Calculated properties

| Compound | Symmetry | Case | Theory | Result |
|---|---|---|---|---|
| Li16TaNbP8O | R3 | - | MACE-MPA-0 (machine-learned potential) | average volume per atom 16 Å³/atom |
| ordered Ga0.5Sc0.5N(11-20) | R3m | 8.3-Å-thick slab | DFT (PBE) | VBM depth below vacuum 4.2 eV |
| PtPdSe2S2(001) | P2_1/c | 8.4-Å-thick slab | TPSS | electron affinity χ 4.6 eV |
| CdInAlO4 | R3m | - | DFT (PBEsol) | electron effective mass 0.22 m₀ |
| Mg2CdZn3O6 | R3 | - | PW91 | electron effective mass 0.22 m₀ |
| InAlGaAs3(110) | C222_1 | 11.0-Å-thick slab | DFT (PBEsol) | electron affinity χ 4.2 eV |
| ordered Ge1.5Si1.5N4 | R3 | B substituting for Si (B_Si), substituted fraction x = 1/6 | hybrid DFT (HSE06) | calculated largest gap near EF 4.177 eV; calculated energy of the lowest unoccupied state relative to the highest occupied state 0.000 eV; total magnetic moment per cell 1 μ_B; largest local spin magnetic moment μ_spin 0.123 μ_B |
| NbSiC2 | P6_3mc | - | DFT (PBEsol) | a-axis lattice constant 3.185 angstrom; lattice parameter c 11.05 angstrom |